At the DFT (r2SCAN) level, orthorhombic NiTiGe [Pnma, orthorhombic] (+1% strain applied along the [010] axis) shows a lowest optical phonon at the zone centre (negative if imaginary) of 107.5 cm⁻¹.
At the TM level, Hf4PbGe [I422] shows a calculated band gap of 0.00 eV.